Simulation summary

interface between Ag (001) and rock salt-structured KBr (001) / r2SCAN+rVV10 (remark: this method failed a lab check: a work of adhesion's change between two substrates) / work of separation 0.390 J/m² / work of adhesion (at most twice the metal's surface energy) 0.387 J/m² / contact angle 135 degrees
C2/c SrSiO3(10-1) on Fm-3m GeTe(111) / r2SCAN+rVV10 / work of separation 0.464 J/m² / shortest distance across 1.97 Å / interface dipole -0.704 eV
TiSi (001) (Pnma)/Ru (0001) (P63/mmc) junction / r2SCAN+rVV10 / work of separation 4.34 J/m² / shortest distance across 2.34 Å / contact potential -1.20 eV
NiAl (110) (Pm-3m)/Sb2Te (0001) (P-3m1) junction / r2SCAN+rVV10 / work of separation 0.995 J/m² / shortest distance across 2.46 Å / contact potential 0.541 eV
Hf3Al3C5 (0001) (P63/mmc)/Zr (0001) (P63/mmc) junction / r2SCAN+rVV10 / work of separation 4.24 J/m² / shortest distance across 2.97 Å / contact potential -0.612 eV
MoO3 (100) (Pnma)/Cu2WS4 (001) (I-42m) junction / r2SCAN+rVV10 / work of separation 0.314 J/m² / shortest distance across 3.25 Å / interface dipole 1.01 eV
Sn (100) (I41/amd)/Ti3AlC (110) (Pm-3m) junction, lattice match 4 / r2SCAN+rVV10 / work of separation 3.31 J/m² / shortest distance across 2.79 Å / contact potential 0.791 eV
In (101) (I4/mmm)/NbAs2 (10-1) (C2/m) junction, lattice match 2 / r2SCAN+rVV10 / work of separation 1.19 J/m² / shortest distance across 2.75 Å / contact potential -1.18 eV
P63mc MoN(10-10) on Pm-3m LaCd(100) / r2SCAN+rVV10 / work of separation 3.37 J/m² / shortest distance across 2.48 Å / contact potential 2.00 eV
Pt2B (0001) (P63/mmc)/Al2O3 (01-12) (R-3c) junction / r2SCAN+rVV10 (remark: this method failed a lab check: work of separation) / work of separation 1.46 J/m²
CaPtO3 (110) (Cmcm)/CuGaS2 (110) (I-42d) junction / r2SCAN+rVV10 / work of separation 1.74 J/m² / shortest distance across 1.92 Å / interface dipole -0.269 eV
BaAg2 (011) (Imma)/Ru (10-10) (P63/mmc) junction, lattice match 3 / r2SCAN+rVV10 / work of separation 2.33 J/m² / shortest distance across 2.68 Å / contact potential -2.57 eV